Calculated properties

* In₂CaO₄ (space group Fd3̄m), calcium on the indium site (CaIn): r2SCAN with HSE06 band edges (remark: further charges may be stable) ε(-/0) − Ev 0.94 eV, Ec − ε(-/0) 2.62 eV